DFT results

[DFT-r2SCAN] Sc₃In–β-Ga₂O₃ (001) interface: energy per unit interface area = -4.51 J m-2
[DFT-HSE06] CoSi₂/Si(001) contact with the sevenfold interface structure and Ga dopant atoms on interfacial Si sites, areal density 1.69 × 10¹⁴ cm⁻² (remark: another sort of site lies lower; a nearly equal site gives another shift; the contact is strongly strained; an idealized interface; the same calculation in r2SCAN failed its lab check): energy on the substitutional site in the interior of Si relative to the main interface site = 0.71 eV, energy for Si-site substitution in the third atomic layer of Si with respect to the main interfacial site = 0.16 eV, ΔE (substituting for Si in Si atomic layer 2, relative to the main interface site) = 0.00 eV, energy of an interstitial at the interface relative to the main interface site = -0.69 eV, energy at the Si site in bulk CoSi₂ relative to the main interface site = 0.36 eV